Calculations on the Sr-Ca-Cu compound SrCaCu [P-62m] with r2SCAN yield a width of the energy window containing the central 80% of the filled copper d-orbital weight of 0.25 eV.